Computed values

Crystal; Space group; System; Method; Result
FeGa2Se4; I-4; -; GGA-PBEsol; heat of formation -0.40 eV/atom
ordered Sn0.25Si0.75; Pmmn, No. 59; -0.75% (010) biaxial strain; r²SCAN; atomic volume 23.2 Å^3/atom
ScSO; Cm; -; optB88-vdW; atomic volume 15.6 Å^3/atom
Mg4PAsI2; P2/m, No. 10; -; PET-MAD-S 1.6+D3(BJ) (machine-learned potential); bulk modulus B 46 GPa